DFT results

* LaRh2ZnSi (P4/nmm): r²SCAN La 5d PDOS at EF (states/eV/La atom) 0.46, La 4f PDOS at EF (states/eV/La atom) 0.067, Rh 4d PDOS at EF (states/eV/Rh atom) 0.28, Zn 3d PDOS at EF (states/eV/Zn atom) 0.008, Si 3p PDOS at EF (states/eV/Si atom) 0.22
* Mn5PdS8 (F-43m): r²SCAN Mn 3d PDOS at EF (states/eV/Mn atom) 0.34, Pd 4d PDOS at EF (states/eV/Pd atom) 0.37, S 3p PDOS at EF (states/eV/S atom) 0.32
* CsRb2TcBr8 (P2/m): r2SCAN+rVV10 Tc 4d PDOS at EF (states/eV/Tc atom) 0.00, Br 4p PDOS at EF (states/eV/Br atom) 0.002
* Ba3Pt4Sn4 (Immm): r²SCAN Ba 5d PDOS at EF (states/eV/Ba atom) 0.42, Pt 5d PDOS at EF (states/eV/Pt atom) 0.29, Sn 5s PDOS at EF (states/eV/Sn atom) 0.040, Sn 5p PDOS at EF (states/eV/Sn atom) 0.62
* Mg2Zn2Sn (Cmmm): r²SCAN Zn 3d PDOS at EF (states/eV/Zn atom) 0.006, Sn 5s PDOS at EF (states/eV/Sn atom) 0.056, Sn 5p PDOS at EF (states/eV/Sn atom) 0.38
* Mg5Zn3In3 (P1): r²SCAN Zn 3d PDOS at EF (states/eV/Zn atom) 0.006, In 5s PDOS at EF (states/eV/In atom) 0.083, In 5p PDOS at EF (states/eV/In atom) 0.45
* Sc2ZrCu9 (R-3m): r²SCAN Sc 3d PDOS at EF (states/eV/Sc atom) 1.25, Zr 4d PDOS at EF (states/eV/Zr atom) 2.25, Cu 3d PDOS at EF (states/eV/Cu atom) 0.19
* V4O7F5 (C2): r2SCAN+U V 3d PDOS at EF (states/eV/V atom) 0.68, O 2p PDOS at EF (states/eV/O atom) 0.062, F 2p PDOS at EF (states/eV/F atom) 0.043
* Mg17InAl11 (Cm): r²SCAN In 5s PDOS at EF (states/eV/In atom) 0.076, In 5p PDOS at EF (states/eV/In atom) 0.31, Al 3p PDOS at EF (states/eV/Al atom) 0.31
* Mg6RhIn2 (P-62m): r²SCAN Rh 4d PDOS at EF (states/eV/Rh atom) 0.23, In 5s PDOS at EF (states/eV/In atom) 0.055, In 5p PDOS at EF (states/eV/In atom) 0.55
* Rb3Ag2PdCl9 (P-3m1): r2SCAN+rVV10 Ag 4d PDOS at EF (states/eV/Ag atom) 0.31, Pd 4d PDOS at EF (states/eV/Pd atom) 0.41, Cl 3p PDOS at EF (states/eV/Cl atom) 0.16
* MgMnSn4 (I4/mcm): r²SCAN Mn 3d PDOS at EF (states/eV/Mn atom) 0.70, Sn 5s PDOS at EF (states/eV/Sn atom) 0.056, Sn 5p PDOS at EF (states/eV/Sn atom) 0.39
* MgPdAs (P4/nmm): r²SCAN Pd 4d PDOS at EF (states/eV/Pd atom) 0.48, As 4s PDOS at EF (states/eV/As atom) 0.032, As 4p PDOS at EF (states/eV/As atom) 0.73
* Ca3MgAu3 (Cmcm): r²SCAN Ca 3d PDOS at EF (states/eV/Ca atom) 0.49, Au 5d PDOS at EF (states/eV/Au atom) 0.044
* TiAu4Al (Cmmm): r²SCAN Ti 3d PDOS at EF (states/eV/Ti atom) 0.78, Au 5d PDOS at EF (states/eV/Au atom) 0.042, Al 3p PDOS at EF (states/eV/Al atom) 0.10
* Sc5Rh6Cu (Immm): r²SCAN Sc 3d PDOS at EF (states/eV/Sc atom) 0.26, Rh 4d PDOS at EF (states/eV/Rh atom) 0.17, Cu 3d PDOS at EF (states/eV/Cu atom) 0.14
* Li13In3 (Fd-3m): r²SCAN In 5s PDOS at EF (states/eV/In atom) 0.029, In 5p PDOS at EF (states/eV/In atom) 0.44
* Sc6NiZn5 (Cmmm): r²SCAN Sc 3d PDOS at EF (states/eV/Sc atom) 0.88, Ni 3d PDOS at EF (states/eV/Ni atom) 0.36, Zn 3d PDOS at EF (states/eV/Zn atom) 0.016
* Li5MgAu6 (P2/m): r²SCAN Au 5d PDOS at EF (states/eV/Au atom) 0.046
* Y5Ru4Ag (P4/mmm): r²SCAN Y 4d PDOS at EF (states/eV/Y atom) 0.37, Ru 4d PDOS at EF (states/eV/Ru atom) 0.42, Ag 4d PDOS at EF (states/eV/Ag atom) 0.038
* VRh5Pt6 (Immm): r²SCAN V 3d PDOS at EF (states/eV/V atom) 0.88, Rh 4d PDOS at EF (states/eV/Rh atom) 1.45, Pt 5d PDOS at EF (states/eV/Pt atom) 0.93
* Ag2InAl (C2/m): r²SCAN Ag 4d PDOS at EF (states/eV/Ag atom) 0.056, In 5s PDOS at EF (states/eV/In atom) 0.11, In 5p PDOS at EF (states/eV/In atom) 0.35, Al 3p PDOS at EF (states/eV/Al atom) 0.33
* Hf4SiTe5 (C2/m): r2SCAN+rVV10 Hf 5d PDOS at EF (states/eV/Hf atom) 0.68, Si 3p PDOS at EF (states/eV/Si atom) 0.073, Te 5s PDOS at EF (states/eV/Te atom) 0.004, Te 5p PDOS at EF (states/eV/Te atom) 0.19
* YCuAl11 (C2/m): r²SCAN Y 4d PDOS at EF (states/eV/Y atom) 0.78, Cu 3d PDOS at EF (states/eV/Cu atom) 0.13, Al 3p PDOS at EF (states/eV/Al atom) 0.27
* Ag2CdGeTe2Se2 (Fmm2): r2SCAN+rVV10 Ag 4d PDOS at EF (states/eV/Ag atom) 0.002, Cd 4d PDOS at EF (states/eV/Cd atom) 0.00, Ge 4s PDOS at EF (states/eV/Ge atom) 0.00, Ge 4p PDOS at EF (states/eV/Ge atom) 0.00, Te 5s PDOS at EF (states/eV/Te atom) 0.00, Te 5p PDOS at EF (states/eV/Te atom) 0.012
* Rh2Ga2Ge (P-3m1): r²SCAN Rh 4d PDOS at EF (states/eV/Rh atom) 0.56, Ga 4s PDOS at EF (states/eV/Ga atom) 0.099, Ga 4p PDOS at EF (states/eV/Ga atom) 0.22, Ge 4s PDOS at EF (states/eV/Ge atom) 0.13, Ge 4p PDOS at EF (states/eV/Ge atom) 0.25
* La3Ir3Ga8 (Immm): r²SCAN La 5d PDOS at EF (states/eV/La atom) 0.59, La 4f PDOS at EF (states/eV/La atom) 0.074, Ir 5d PDOS at EF (states/eV/Ir atom) 0.70, Ga 4s PDOS at EF (states/eV/Ga atom) 0.025, Ga 4p PDOS at EF (states/eV/Ga atom) 0.37
* Ba3Ag2Zn2Sb4 (P-3m1): r2SCAN+rVV10 Ba 5d PDOS at EF (states/eV/Ba atom) 0.022, Ag 4d PDOS at EF (states/eV/Ag atom) 0.023, Zn 3d PDOS at EF (states/eV/Zn atom) 0.001, Sb 5s PDOS at EF (states/eV/Sb atom) 0.002, Sb 5p PDOS at EF (states/eV/Sb atom) 0.080
* VRhGa (P-62m): r²SCAN V 3d PDOS at EF (states/eV/V atom) 0.36, Rh 4d PDOS at EF (states/eV/Rh atom) 0.13, Ga 4s PDOS at EF (states/eV/Ga atom) 0.004, Ga 4p PDOS at EF (states/eV/Ga atom) 0.098
* VAsTe4 (C2/m): r2SCAN+rVV10 V 3d PDOS at EF (states/eV/V atom) 0.36, As 4s PDOS at EF (states/eV/As atom) 0.059, As 4p PDOS at EF (states/eV/As atom) 0.049, Te 5s PDOS at EF (states/eV/Te atom) 0.006, Te 5p PDOS at EF (states/eV/Te atom) 0.33
* TiRhSi2 (Pnma): r²SCAN Ti 3d PDOS at EF (states/eV/Ti atom) 1.24, Rh 4d PDOS at EF (states/eV/Rh atom) 0.25, Si 3p PDOS at EF (states/eV/Si atom) 0.10
* Y4Bi3Te (I4/mmm): r2SCAN+rVV10 Y 4d PDOS at EF (states/eV/Y atom) 0.41, Bi 6s PDOS at EF (states/eV/Bi atom) 0.002, Bi 6p PDOS at EF (states/eV/Bi atom) 0.074, Te 5s PDOS at EF (states/eV/Te atom) 0.002, Te 5p PDOS at EF (states/eV/Te atom) 0.046